Simulation summary

SiHCl3(ads) → SiHCl2(ads) + Cl(ads) on Si-terminated CoSi2(111) at a Cp precoverage of 4.0 nm⁻², simulation cell of 1.49 nm² in the surface plane by rev-vdW-DF2 (remark: the layer has a lower arrangement that the search missed; the barrier may be too low, as DFT didn't follow the whole path) -> TS Si···Cl distance (bond cleavage) 3.28 Å, magnitude of the TS imaginary frequency with the slab atoms held fixed 21 1/cm, Bader charge on the adsorbate in the transition state (net) -0.90 e, E_ZPE(TS) − E_ZPE(IS) -0.07 eV
dissociation of SiHCl3* into SiHCl2* and Cl* on the Si-terminated (112) surface of tetragonal MoSi2 precovered with 8.1 Cl atoms/nm², simulation cell of 1.24 nm² in the surface plane by rev-vdW-DF2 (remark: the layer has a lower arrangement that the search missed; the surface itself rearranges; the layer rearranges into a higher form than its reference, and a lower one may exist; may include a further rebuilding of the surface) -> TS Si···Cl distance (bond cleavage) 2.42 Å, magnitude of the TS imaginary frequency with the slab atoms held fixed 149 1/cm, Bader charge on the adsorbate in the transition state (net) -0.28 e, E_ZPE(TS) − E_ZPE(IS) -0.03 eV
*SiCl2 → *SiCl + *Cl over Rh(100) by rev-vdW-DF2 (remark: the saddle is mainly another motion than the bond's breaking) -> TS Si···Cl distance (bond cleavage) 2.31 Å, magnitude of the TS imaginary frequency with the slab atoms held fixed 54 1/cm, Bader charge on the adsorbate in the transition state (net) 0.27 e, E_ZPE(TS) − E_ZPE(IS) -0.01 eV
the reaction SiCl* → Cl* + Si* on Ni-terminated δ-Ni2Si(100) (axes b < a < c) precovered with 15.3 Si per nm², 1.05 nm² cell by rev-vdW-DF2 (remark: the barrier may be too high, as the path starts above the reactants' lowest state) -> TS Si···Cl distance (bond cleavage) 2.51 Å, magnitude of the TS imaginary frequency with the slab atoms held fixed 72 1/cm, Bader charge on the adsorbate in the transition state (net) -0.23 e, E_ZPE(TS) − E_ZPE(IS) -0.04 eV
SiHCl* dissociation to SiH* and Cl* on C54-phase TiSi2(131) with mixed Si/Ti termination (indexed with a < b < c) by rev-vdW-DF2 (remark: the saddle has no imaginary mode on a rigid slab) -> TS Si···Cl distance (bond cleavage) 2.35 Å, Bader charge on the adsorbate in the transition state (net) -0.62 e, E_ZPE(TS) − E_ZPE(IS) -0.01 eV